Computed values

r2SCAN with HSE06 band edges predicts that interstitial Ta in zinc-blende BP [F-43m] (in the growth that favours it most, with chemical potentials relative to the elements of -1.48 eV for Ta) (remark: a lower state may be missing; the defect may not keep this charge in a larger cell; an unsure finite-size correction; not checked against measurements) has a formation energy with Fermi level at valence band top (charge +3) of 7.63 eV. PBEsol on r2SCAN+rVV10 geometries gives TiO2 in the rutile structure with Mg on 1 of the Ti sites and 1 O site left vacant in 8 formula units (lowest-energy configuration found, (110) film epitaxially strained to IrO2, space group Cm, axes of the ideal rutile cell with a ≤ b) (remark: not checked against measurements; for one orientation of the dopants) a mean Born effective charge of O along a of -2.80 e, a mean Born effective charge of O along b of -2.80 e and a mean Born effective charge of O along c of -2.98 e. HSE06 gives Lu2Pd2In [P4/mbm] (r²SCAN geometry) a mean Fermi velocity of 6.31 ×10⁵ m/s. r2SCAN gives B incorporated on the Ga sublattice paired with Zn incorporated on the Ga sublattice in gallium nitride (charge -1, C1 symmetry, atom: the defect's B, with 4 N as neighbours) an on-site force constant (stiffest axis, with all other atoms held) of 18.6 eV/Å², an on-site force constant (middle axis, with all other atoms held) of 14.7 eV/Å² and an on-site force constant (softest axis, with all other atoms held) of 14.0 eV/Å². r2SCAN predicts that monoclinic (P21/c) HfO2 with N on 3.12% of the anion sites and F on 3.12% of the anion sites (no external stress, supercell composition Hf32O60N2F2) (remark: not checked against measurements) has a mean optical permittivity of 4.57. PBEsol + Landauer transport gives interstitial C at the asymmetric 22° grain boundary (10 -9 -1 7)/(5 -11 6 7) in hcp Ru (site ranked 1 of 101 from the most stable by a learned potential, 0.84 solute atoms per nm²) (remark: the same calculation in r2SCAN missed its lab check on pure metals' clean boundaries; the solute changed the boundary's structure; may depend on the cell's size; may not be converged) a specific resistance added to the clean boundary's of -0.025 fΩ m², a specific resistance of 0.642 fΩ m², a mean electron reflection probability (incident from the (10 -9 -1 7) grain) of 49.8 %, a mean electron reflection probability (incident from the (5 -11 6 7) grain) of 51.0 % and a Landauer conductance per area of 0.7842 ×10¹⁵ S/m². r2SCAN gives an O vacancy filled by one H in amorphous In-Sn-Zn oxide, In:Sn:Zn atomic ratio 3:1:2 (total charge +1, r(H–Zn) = 1.61 Å, r(H–In) = 1.92 Å, r(H···O) = 2.56 Å to the nearest O) (remark: a learned potential made the glass; this method's wavenumbers just missed their lab check) a highest harmonic wavenumber of H of 1761 cm-1 and a Bader charge of H of -0.41 e. HISS predicts that nitrogen substituting for oxygen in amorphous indium zinc oxide with In:Zn = 1:2 (at an O position whose bonds to In were 2.11, 2.13, 2.26 and 2.32 Å long before the defect was created) (remark: a learned potential made the glass; not checked against measurements, and a related check on crystals missed; a single hole may be bound too weakly; one site in one model) has a transition level below conduction band (0/-1) of 1.67 eV and a transition level above valence band (0/-1) of 1.27 eV.